DFT results

When the band of the Si-O stretch of OH bonded to Si (mixed with the motion of the slab's own bonds; the 3rd highest in wavenumber of 3 such; one mode per cell) at the reacting site after the step O-H* + HfCl4 → O-HfCl3* + HCl on α-quartz SiO₂(101̄0) surface with 7.6 vicinal silanols/nm² (simulation cell of 1.3 nm²) is calculated with GGA-PBEsol (remark: the product may have lower forms), the mean bond length ⟨r⟩ of the stretching bonds is 1.650 Å.